DFT results

Compound; Case; Functional; Electron affinity [eV]
Sr₂NF; film, in (001) orientation,, about 13 Å thick, with Cl for the outermost F; SG4; 1.75